Calculated properties

fluorinated monoclinic HfO2(-111) at a coverage of 18.3 F nm⁻², one impact of a neutral 75 eV Ar atom, incident along the normal, aimed at a point 0.1 Å from the highest atom, which is F, on a line that passes 0.08 Å from F 1.8 Å above the top and 0.69 Å from Hf at the top, slab at 0 K, at the moment of the greatest force on the projectile | PBEsol on r²SCAN geometries (remark: not checked against measurements; one trajectory, not a mean) | potential energy relative to the slab at rest and the projectile at infinity: 31.25 eV
bare TiN(100), one impact of a neutral 25 eV Ar atom, incident along the normal, on a line that passes 1.08 Å from N at the top and 1.12 Å from Ti 0.2 Å below the top, slab at 0 K, at the moment of the greatest force on the projectile | r2SCAN (remark: not checked against measurements; one trajectory, not a mean) | potential energy relative to the slab at rest and the projectile at infinity: 13.83 eV
dimerized Si(100) (2×1) with a single H chemisorbed on every dimer atom, one impact of a neutral 25 eV H atom, incident along the normal, on a line that passes 1.92 Å from Si 1.2 Å below the top and 0.14 Å from Si 2.5 Å below the top, slab at 0 K, at the moment of the greatest force on the projectile | r2SCAN (remark: not checked against measurements; the pseudopotentials make the closest collision's repulsion too low; one trajectory, not a mean) | potential energy relative to the slab at rest and the projectile at infinity: 22.72 eV
uncovered amorphous InGaZnO4 surface, one impact of a neutral 25 eV Ar atom, incident along the normal, on a line that passes 1.57 Å from Ga 1.9 Å below the top and 1.76 Å from O 2.2 Å below the top, slab at 0 K, at the moment of the greatest force on the projectile | PBEsol on r²SCAN geometries (remark: not checked against measurements; one trajectory, not a mean; a learned potential made the glass) | potential energy relative to the slab at rest and the projectile at infinity: 4.83 eV
single layer of WS2, one impact of a neutral 25 eV Ar atom, incident along the normal, aimed at a point 0.1 Å from the highest atom, which is S, on a line that passes 0.10 Å from S at the top and 1.73 Å from W 1.6 Å below the top, slab at 0 K, at the moment of the greatest force on the projectile | PBEsol on r²SCAN geometries (remark: not checked against measurements; one trajectory, not a mean) | potential energy relative to the slab at rest and the projectile at infinity: 11.97 eV
W(110) without adsorbates, one impact of a neutral 25 eV Kr atom, incident along the normal, on a line that passes 0.87 Å from W at the top and 0.84 Å from W 2.1 Å below the top, slab at 0 K, at the moment of the greatest force on the projectile | PBEsol on r²SCAN geometries (remark: not checked against measurements; one trajectory, not a mean) | potential energy relative to the slab at rest and the projectile at infinity: 14.15 eV
bare MgO(100), one impact of a neutral 50 eV Ar atom, incident along the normal, aimed at a point 0.1 Å from the highest Mg atom, on a line that passes 0.10 Å from Mg at the top and 0.09 Å from O 2.1 Å below the top, slab at 0 K, at the moment of the greatest force on the projectile | r2SCAN (remark: not checked against measurements; one trajectory, not a mean) | potential energy relative to the slab at rest and the projectile at infinity: 21.69 eV
Si3N4 (amorphous, with F and NH, rearranged), one impact of a neutral 50 eV Ar atom, incident at 75° from the normal, on a line that passes 0.80 Å from H 0.7 Å above the top and 1.53 Å from N at the top, slab at 0 K, at the moment of the greatest force on the projectile | r2SCAN (remark: not checked against measurements; one trajectory, not a mean; a learned potential made the glass) | potential energy relative to the slab at rest and the projectile at infinity: 13.02 eV
free sheet of graphene, one impact of a neutral 5 eV H atom, incident along the normal, on a line that passes 1.10 Å from C at the top and 1.11 Å from C at the top, slab at 0 K, at the moment of the greatest force on the projectile | r2SCAN (remark: not checked against measurements; one trajectory, not a mean) | potential energy relative to the slab at rest and the projectile at infinity: 3.40 eV
α-quartz SiO2(0001) with 9.7 geminal silanols per nm² after 9.7 OH per nm² were exchanged for F, one impact of a neutral 50 eV Ar atom, incident along the normal, on a line that passes 1.19 Å from F 1.3 Å above the top and 1.39 Å from Si at the top, slab at 0 K, at the moment of the greatest force on the projectile | PBEsol on r²SCAN geometries (remark: not checked against measurements; one trajectory, not a mean) | potential energy relative to the slab at rest and the projectile at infinity: 22.44 eV
Si0.5Ge0.5(100)-(2×1), with one H on each dimer atom, one impact of a neutral 25 eV Ar atom, incident along the normal, on a line that passes 0.67 Å from H 1.4 Å above the top and 1.18 Å from Ge at the top, slab at 0 K, at the moment of the greatest force on the projectile | r²SCAN+rVV10 on r²SCAN geometries (remark: not checked against measurements; one trajectory, not a mean) | potential energy relative to the slab at rest and the projectile at infinity: 9.38 eV
free monolayer of h-BN, one impact of a neutral 50 eV Ar atom, incident at 30° from the normal, on a line that passes 1.61 Å from B at the top and 0.39 Å from N at the top, slab at 0 K, at the moment of the greatest force on the projectile | r2SCAN (remark: not checked against measurements; one trajectory, not a mean) | potential energy relative to the slab at rest and the projectile at infinity: 16.55 eV
single layer of WSe2, one impact of a neutral 25 eV Ar atom, incident along the normal, aimed at a point 0.1 Å from the highest atom, which is Se, on a line that passes 0.10 Å from Se at the top and 1.81 Å from W 1.7 Å below the top, slab at 0 K, at the moment of the greatest force on the projectile | r2SCAN (remark: not checked against measurements; one trajectory, not a mean) | potential energy relative to the slab at rest and the projectile at infinity: 17.33 eV
GaN(0001) with an Cl to top-Ga ratio of 3:4, one impact of a neutral 5 eV H atom, incident along the normal, aimed at a point 0.1 Å from the highest Ga atom, on a line that passes 1.78 Å from Cl 1.8 Å above the top and 1.85 Å from Cl 1.8 Å above the top, slab at 0 K, at the moment of the greatest force on the projectile | RPBE on r²SCAN geometries (remark: not checked against measurements; one trajectory, not a mean) | potential energy relative to the slab at rest and the projectile at infinity: 4.92 eV
Mo(110) covered by a half-monolayer O adlayer in threefold hollows, (2×1) periodicity, one impact of a neutral 35 eV Ar atom, incident along the normal, aimed at a point 0.1 Å from the highest Mo atom, on a line that passes 1.77 Å from O 1.1 Å above the top and 1.78 Å from O 1.1 Å above the top, slab at 0 K, at the moment of the greatest force on the projectile | RPBE on r²SCAN geometries (remark: not checked against measurements; one trajectory, not a mean) | potential energy relative to the slab at rest and the projectile at infinity: 24.77 eV